First-principles data

amorphous-phase InGaZnO₄, O atom (bonded to 1 In, 1 Ga and 1 Zn; 3.23 Å from the defect) at an O vacancy (charge +2; the missing O was bonded to 3 In; nearest metals In at 2.1 Å, In at 2.2 Å, In at 2.2 Å, Zn at 3.0 Å and In at 3.2 Å) / LAK on r2SCAN geometries (remark: such values missed their lab check; a learned potential made the glass) / quadrupole coupling C_Q of ¹⁷O: 4.81 MHz